Simulation summary

At the DFT-PBE level, GeIrPtSi (space group Pmn21) (uniaxial strain ∥ [010]: +2%) shows a density of states within about 0.2 eV of the Fermi level of 0.186 states/eV per atom, an energy relative to the unstrained cell of 4.724 meV/atom and a uniaxial stress, positive in tension of 4.628 GPa.